DFT results

Compound & Case & Method & Remark & ⁷¹Ga C_Q [MHz] & EFG asymmetry parameter η \\
\hline
InGaZnO4 with an amorphous structure & Ga atom (bonded to 4 O; 2.80 Å from the defect) at an O vacancy (charge +2; the missing O was bonded to 1 In, 2 Ga and 1 Zn; nearest metals Ga at 2.3 Å, In at 2.4 Å, Ga at 2.5 Å, Ga at 2.8 Å and Zn at 2.9 Å) & r²SCAN & such values missed their lab check; a learned potential made the glass & 12.9 & 0.28 \\